Computed values

Formula & Space group & Case & Theory & Remark & Result \\
\hline
tetragonal SrTiO3 & I4/mcm & Pd on Ti's site, charge -1, spin 1/2, about C1 symmetry & HSE & some of the distortion may be the host's own & total oxygen spin population 0.29 electrons; total palladium spin population 0.63 electrons; total strontium spin population -0.01 electrons; total titanium spin population 0.08 electrons \\
monoclinic ZrO2 & - & nearest-neighbor Si_{Zr}–O_{i} pair, charge state -1, total spin 1/2, approximate point group C1 & r2SCAN on HSE06 geometries & this charge is never the stable one & total oxygen spin population 1.00 electrons; total silicon spin population 0.01 electrons; total zirconium spin population -0.02 electrons \\